According to r2SCAN on HSE06 geometries, Cr replacing Ga (Cr_Ga) in wurtzite gallium mononitride in P63mc (charge -1, spin 2, about C3v symmetry, nucleus: Ga with 4 N at 1.89 to 1.96 Å, 3.2 Å from the atom with the most spin, mean of 6 alike) (remark: the isotropic part lacks core polarization; in a test radical the isotropic part was over 25% off the all-electron value) has an isotropic hyperfine parameter a(⁶⁹Ga) of 19.0 MHz and a dipolar hyperfine coupling T(⁶⁹Ga) (A∥ = A_iso + 2T) of -0.72 MHz. According to r2SCAN on HSE06 geometries, a pair made of Zn replacing Ga and Ca replacing Ga (Zn_Ga–Ca_Ga) in β-gallium sesquioxide (charge -1, spin 1/2, on the Ga site with 4 O at a mean 1.84 Å and the Ga site with 6 O at a mean 2.00 Å, about C1 symmetry, nucleus: Ga with 4 O at 1.81 to 1.86 Å, 1.86 Å from the atom with the most spin) (remark: the isotropic part lacks core polarization; in a test radical the isotropic part was over 25% off the all-electron value) has an isotropic hyperfine parameter a(⁶⁹Ga) of -77.3 MHz and a dipolar hyperfine coupling T(⁶⁹Ga) (A∥ = A_iso + 2T) of -1.20 MHz.